DFT results

An O atom (bonded to 3 In; 2.95 Å from the defect) at an O vacancy holding one H (charge -1; as H on metal; the missing O was bonded to 3 In; nearest metals In at 1.7 Å, In at 1.9 Å, In at 2.4 Å, Ga at 3.4 Å and In at 3.4 Å) in In-Ga-O in the amorphous phase (In:Ga at. ratio 1:1) was studied in r2SCAN meta-GGA (remark: such values missed their lab check; a learned potential made the glass; metals trap two of the electrons, and in HSE06 such forms are almost never as stable as charge +1), where its quadrupole coupling C_Q of ¹⁷O equals 3.72 MHz and its field-gradient asymmetry η equals 0.41.
the H-transfer step from adsorbed C₂H₂ to the Ir(111) surface, C₂H₂* → CHC* + H* was studied in harmonic transition-state theory on RPBE//rev-vdW-DF2, where its log10 of the forward rate constant in s⁻¹ (200 °C) equals 0.0, its log10 of the forward rate constant in s⁻¹ (300 °C) equals 2.4, its log10 of the forward rate constant in s⁻¹ (400 °C) equals 4.1, its log10 of the backward rate constant in s⁻¹ (300 °C, per site at unit coverages) equals 6.1 and its log10 of the reaction probability per collision from the gas (300 °C) equals 0.0.
Within r2SCAN meta-GGA, Be₂Hf (P6/mmm) (remark: not checked against measurements; the lattice has imaginary phonons at 295 K in one or more functionals) is found to have a share of the projected density of states at the Fermi level (Hf s orbitals) of 1 %, a share of the projected density of states at the Fermi level (Hf p orbitals) of 3 %, a share of the projected density of states at the Fermi level (Hf d orbitals) of 72 %, a share of the projected density of states at the Fermi level (Be s orbitals) of 2 % and a share of the projected density of states at the Fermi level (Be p orbitals) of 22 %.
the Na + Lu system (two neutral atoms in free space) (lowest state found, impact parameter b = 0, vs. E_cm) was studied in scalar-relativistic r2SCAN (remark: not checked against measurements), where its distance of closest approach (at 1 eV) equals 2.304 Å, its distance of closest approach (at 3 eV) equals 1.955 Å, its distance of closest approach (at 10 eV) equals 1.587 Å, its distance of closest approach (at 30 eV) equals 1.284 Å, its distance of closest approach (at 100 eV) equals 0.974 Å and its distance of closest approach (at 300 eV) equals 0.731 Å.